Computed values

* Pt₄Cu₂Al₉ (P3m1), neutral platinum vacancy (site 1 of 4), 45-atom cell: r²SCAN mean outward shift of the defect site's first shell of neighbours -0.059 Å, largest shift of a host atom 0.166 Å
* Zr₂S (P6₃/mmc), neutral zirconium vacancy, 24-atom cell: r²SCAN mean outward shift of the defect site's first shell of neighbours 0.016 Å, largest shift of a host atom 0.062 Å
* LaCu₆Si₂ (P4/mmm), neutral copper vacancy (8-fold site), 36-atom cell: r²SCAN mean outward shift of the defect site's first shell of neighbours -0.113 Å, largest shift of a host atom 0.113 Å
* BaSr₃S₄ (P4/mmm), neutral strontium vacancy (site 1 of 2), 32-atom cell: r²SCAN mean outward shift of the defect site's first shell of neighbours 0.127 Å, largest shift of a host atom 0.138 Å
* TaFe₂Ni₉ (P4/mmm), neutral tantalum-on-iron antisite defect, 48-atom cell: GGA-PBEsol mean outward shift of the defect site's first shell of neighbours 0.040 Å, largest shift of a host atom 0.049 Å
* Y₂CI₂ (P-3m1), neutral carbon vacancy, 45-atom cell: r²SCAN+D3(BJ) mean outward shift of the defect site's first shell of neighbours 0.168 Å, largest shift of a host atom 0.181 Å
* ZnMnSiO₅ (P-1), neutral silicon vacancy, 32-atom cell: r²SCAN (remark: not the ground state; doubtful) mean outward shift of the defect site's first shell of neighbours 0.153 Å, largest shift of a host atom 0.547 Å
* Hf₃Rh₃Ni₂B (P-62m), neutral nickel vacancy, 27-atom cell: r²SCAN mean outward shift of the defect site's first shell of neighbours -0.034 Å, largest shift of a host atom 0.075 Å